Simulation summary

harmonic phonons in HSE06 (with PBEsol+U's Born charges) gives tetragonal SrV$_4$O$_9$ [P4/n, tetragonal] an rms vibrational amplitude of strontium along a single axis at 298 K with the HSE06 hybrid functional of 0.091 Å and a centroid of the Sr partial vibrational density of states (VDOS) in HSE06 of 130 cm⁻¹.